When the BiSO₃F (010) surface (P2₁/m) (3.5 Å film) is calculated with PBEsol, the ionization energy is 6.16 eV. We ran rVV10 on a neutral Se vacancy defect (Vac(Se)) (site 7 of 7) in In₈Se₇S (P3m1) (48-atom cell, from the pure elements) and found that its E_form is 2.15 eV.